crystal	system	functional	remark	isotropic ¹⁷⁷Hf hyperfine coupling a [MHz]	axial ¹⁷⁷Hf hyperfine coupling b (A∥ = a + 2b) [MHz]
monoclinic HfO$_2$	Ba–Ta complex (Ba$_{\mathrm{Hf}}$–Ta$_{\mathrm{Hf}}$), charge 0, spin 1/2, about C1 symmetry, nucleus: Hf with 7 O at 2.00 to 2.77 Å, 2.77 Å from the atom with the most spin	DD-PBE0 on HSE06 geometries	this charge is never the stable one; the isotropic part lacks core polarization	-14.6	0.31